Calculations on the rubidium platinum hydride Rb₃PtH₅ (P4/mbm) with DFT-r2SCAN yield a ΔE_f of -0.4 eV/atom. With DFT-r2SCAN, we obtain for orthorhombic perovskite CeMnO₃ a ΔE_f of -3.0 eV/atom. With DFT-PBE, we obtain for SrSm2Al2O7 (I4/mmm) a ΔE_f of -3.2 eV/atom. With DFT-r2SCAN, we obtain for GdCoB4 (Pbam) a ΔE_f of -0.5 eV/atom.